Computed values

Calculations on the reaction SiH3* + H* → SiH2* + H2(g) (elimination from an adsorbed fragment; the group's H leaves with the other site's H, and its Si atom bonds to that site) at neighbouring atoms of two dimers in one row (Ge-SiH3 and Ge-H) on otherwise H-saturated Si(001)(2×1) (2.36 nm² simulation cell) with transition-state theory on RPBE//r2SCAN+rVV10 (remark: not checked against measurements) yield a log10[k(400 °C)/s⁻¹] of -2.1, a log10[k(600 °C)/s⁻¹] of 1.8, a log10[k(800 °C)/s⁻¹] of 4.3 and a log10[k(1000 °C)/s⁻¹] of 6.0.